compound; functional; calculated direct band gap [eV]
stannite-type CdCu2GeTe4; HSE06; 0.751